First-principles data

compound & symmetry & method & calculated band gap [eV] \\
\hline
tetragonal NaMnScF₆ & P4₂nm, no. 102 & r2SCAN+U & 4.7 \\